amorphous InGaZnO4 of low density (5.53 g/cm³), Ga atom (bonded to 4 O at 1.77 to 1.92 Å), defect-free, quenched sample 2 by HSE06 on r2SCAN geometries (remark: such values missed their lab check; a learned potential made the glass) => ⁷¹Ga quadrupole coupling constant (C_Q) 22.2 MHz